First-principles data

Formula; Case; Theory; Remark; ¹⁷O NMR quadrupolar coupling parameter C_Q [MHz]; Asymmetry parameter of the nuclear quadrupole interaction
non-crystalline Ga2O3; "O atom (neighbours Ga at 1.84 Å (which has 4 O), Ga at 1.88 Å (4 O), Ga at 1.95 Å (5 O); 2.58 Å from the defect) at interstitial H (charge -1; as H on metal; nearest metals Ga at 1.6 Å, Ga at 2.5 Å, Ga at 2.6 Å, Ga at 2.8 Å and Ga at 3.7 Å)"; HSE06 on r²SCAN geometries; "such values missed their lab check; a learned potential made the glass; usually not the lowest form at this charge; includes a lasting rearrangement of the glass"; 6.45; 0.36